First-principles data

H loss from adsorbed CH3CH2OH to give CH2CH2OH* and H* on Mo(110) after preadsorption of 2.3 C5H5 per nm², 1.75 nm² cell by r²SCAN+rVV10//rev-vdW-DF2 (remark: not checked against measurements) → reaction energy for separately adsorbed reactants and products -0.50 eV
alpha-quartz germanium(IV) oxide, N–H defect pair (N(O)–H(i)), charge +1, spin 1/2, about C1 symmetry, nucleus: N with 1 H at 1.04 Å and 2 Ge at 1.91 to 1.92 Å, part of the defect and with the most spin by HSE06 → ¹⁴N Fermi contact hyperfine constant 40.2 MHz, dipolar hyperfine coupling T of ¹⁴N (A∥ = A_iso + 2T) 43.6 MHz, e²Qq/h (¹⁴N) 3.58 MHz, quadrupole asymmetry parameter 0.14, local spin population from Voronoi analysis 0.866 electrons, s-orbital spin population in the atom's PAW sphere 0.026 electrons